First-principles data

DFT-r2SCAN run on TaMnAl (Cmcm) finished: calculated density = 9.73 g/cc, decomposition energy ΔEd (compound minus competing phases) = -26 meV atom⁻¹, cohesive energy = 5.24 eV per atom, density of states at the Fermi energy = 0.59 per eV per atom
DFT-r2SCAN run on Li9Hf27N32 (R-3m) finished: calculated density = 11.79 g/cc, decomposition energy ΔEd (compound minus competing phases) = 13 meV atom⁻¹, cohesive energy = 6.73 eV per atom, density of states at the Fermi energy = 0.13 per eV per atom
DFT-r2SCAN run on B3O8Re (Amm2, #38) finished: calculated density = 3.88 g/cc, decomposition energy ΔEd (compound minus competing phases) = 44 meV atom⁻¹, cohesive energy = 6.23 eV per atom
DFT-PBEsol run on Ba6CsO18Os2Ru3 (P-3m1, #164) finished: calculated density = 6.96 g/cc, decomposition energy ΔEd (compound minus competing phases) = 33 meV atom⁻¹, density of states at the Fermi energy = 0.38 per eV per atom
DFT-PBEsol run on B6Ho2Ir4Li7 (P4/mbm, #127) finished: calculated density = 8.84 g/cc, density of states at the Fermi energy = 0.38 per eV per atom
r²SCAN+rVV10 run on cubic boron arsenide (F-43m, #216) finished: calculated density = 5.23 g/cc, cohesive energy = 4.80 eV per atom; vs lab value: density 5.22 g/cm³
r²SCAN+rVV10 run on O15Sc16 (R-3m, #166) finished: calculated density = 4.56 g/cc, decomposition energy ΔEd (compound minus competing phases) = 66 meV atom⁻¹, cohesive energy = 6.65 eV per atom, density of states at the Fermi energy = 0.47 per eV per atom
DFT-r2SCAN run on Si (silicon) (P2/m, #10) finished: calculated density = 2.18 g/cc, decomposition energy ΔEd (compound minus competing phases) = 98 meV atom⁻¹, cohesive energy = 4.57 eV per atom; vs lab value: Si (Fd-3m): cohesive energy 450 kJ/mol (enthalpy of sublimation); Si (phase not stated): density 2.33 g/cm³ (77 K)
DFT-r2SCAN run on PrNbO4 (praseodymium niobate) (C2/c, #15) finished: calculated density = 6.03 g/cc, decomposition energy ΔEd (compound minus competing phases) = -96 meV atom⁻¹
DFT-r2SCAN run on CaP6Pt4 (R-3, #148) finished: calculated density = 8.90 g/cc, decomposition energy ΔEd (compound minus competing phases) = 6 meV atom⁻¹, cohesive energy = 5.03 eV per atom
DFT-r2SCAN run on NiRh3Si4 (R3) finished: calculated density = 7.99 g/cc, decomposition energy ΔEd (compound minus competing phases) = 54 meV atom⁻¹, cohesive energy = 5.66 eV per atom, density of states at the Fermi energy = 0.29 per eV per atom
DFT-PBEsol run on AsCu12S2Se3 (P-1, #2) finished: calculated density = 6.86 g/cc, decomposition energy ΔEd (compound minus competing phases) = 44 meV atom⁻¹, density of states at the Fermi energy = 0.34 per eV per atom
DFT-r2SCAN run on Cs2In2O3(O2) (C2) finished: calculated density = 5.05 g/cc, cohesive energy = 3.67 eV per atom
DFT-r2SCAN run on AgBa2F2Hg2RbS2Se2 (C2/m, #12) finished: calculated density = 5.89 g/cc, decomposition energy ΔEd (compound minus competing phases) = 36 meV atom⁻¹, cohesive energy = 3.52 eV per atom
DFT-r2SCAN run on SrCo2GeN (Cmcm) finished: calculated density = 6.61 g/cc, decomposition energy ΔEd (compound minus competing phases) = 32 meV atom⁻¹, cohesive energy = 4.38 eV per atom, density of states at the Fermi energy = 0.37 per eV per atom
r²SCAN+U run on KLiCa2Mg2Mn2V2(PO4)6 (P1) finished: calculated density = 3.45 g/cc, decomposition energy ΔEd (compound minus competing phases) = 23 meV atom⁻¹
r²SCAN+rVV10 run on C32Rb6Te9 (Pmm2, #25) finished: calculated density = 3.51 g/cc, decomposition energy ΔEd (compound minus competing phases) = 42 meV atom⁻¹, cohesive energy = 6.07 eV per atom, density of states at the Fermi energy = 0.10 per eV per atom
r²SCAN+rVV10 run on TcB3O8 (Pna21) finished: calculated density = 2.57 g/cc, cohesive energy = 6.10 eV per atom
DFT-r2SCAN run on Ag9Ba10Te15 (Cm, #8) finished: calculated density = 5.81 g/cc, decomposition energy ΔEd (compound minus competing phases) = 43 meV atom⁻¹, cohesive energy = 3.62 eV per atom, density of states at the Fermi energy = 0.28 per eV per atom
r²SCAN+rVV10 run on B2C4CsN (Amm2, #38) finished: calculated density = 3.08 g/cc, decomposition energy ΔEd (compound minus competing phases) = -12 meV atom⁻¹, cohesive energy = 6.62 eV per atom
r²SCANh run on GeLu3Nb3O16W (P1, #1) finished: calculated density = 7.62 g/cc, decomposition energy ΔEd (compound minus competing phases) = 60 meV atom⁻¹
rev-vdW-DF2 run on AsLiPtS2 (P21, #4) finished: calculated density = 5.45 g/cc, decomposition energy ΔEd (compound minus competing phases) = 108 meV atom⁻¹
DFT-r2SCAN run on zinc silicate phase II finished: calculated density = 4.67 g/cc, decomposition energy ΔEd (compound minus competing phases) = 16 meV atom⁻¹, cohesive energy = 4.96 eV per atom; vs lab value: Zn2SiO4 (willemite, R-3): density 3.9 g/cm³
DFT-r2SCAN run on CdO2Tl2 (P-3m1, #164) finished: calculated density = 9.62 g/cc, decomposition energy ΔEd (compound minus competing phases) = 9 meV atom⁻¹, cohesive energy = 3.08 eV per atom
DFT-r2SCAN run on Ge2Hf4N3 (P-3m1, #164) finished: calculated density = 11.91 g/cc, decomposition energy ΔEd (compound minus competing phases) = 159 meV atom⁻¹, cohesive energy = 6.57 eV per atom, density of states at the Fermi energy = 0.25 per eV per atom
DFT-r2SCAN run on CaB2O4 (calcium metaborate) (I422, #97) finished: calculated density = 2.44 g/cc, cohesive energy = 6.28 eV per atom; vs lab value: CaB2O4 (calciborite, Pccn): density 2.88 g/cm³ (measured specific gravity)
DFT (LDA) run on Sc2Hf2Zr3NbN8 (Cmmm) finished: calculated density = 8.66 g/cc, decomposition energy ΔEd (compound minus competing phases) = 47 meV atom⁻¹, density of states at the Fermi energy = 0.29 per eV per atom
DFT-r2SCAN run on NbMo4As4 (I4/m) finished: calculated density = 8.30 g/cc, decomposition energy ΔEd (compound minus competing phases) = 3 meV atom⁻¹, cohesive energy = 4.90 eV per atom, density of states at the Fermi energy = 0.30 per eV per atom
DFT-r2SCAN run on Bi3O6Y (R-3, #148) finished: calculated density = 7.79 g/cc, decomposition energy ΔEd (compound minus competing phases) = 88 meV atom⁻¹, cohesive energy = 4.66 eV per atom
DFT-r2SCAN run on ClEu6F13 (P21/c, #14) finished: calculated density = 6.64 g/cc, decomposition energy ΔEd (compound minus competing phases) = 8 meV atom⁻¹, cohesive energy = 5.41 eV per atom, density of states at the Fermi energy = 1.45 per eV per atom
DFT-r2SCAN run on Zn3TeO6 (zinc orthotellurate) (R-3, #148) finished: calculated density = 6.22 g/cc, decomposition energy ΔEd (compound minus competing phases) = 28 meV atom⁻¹, cohesive energy = 3.80 eV per atom
DFT-r2SCAN run on B2C2HfTa2 (P-6m2, #187) finished: calculated density = 13.14 g/cc, decomposition energy ΔEd (compound minus competing phases) = 30 meV atom⁻¹, cohesive energy = 7.95 eV per atom, density of states at the Fermi energy = 0.18 per eV per atom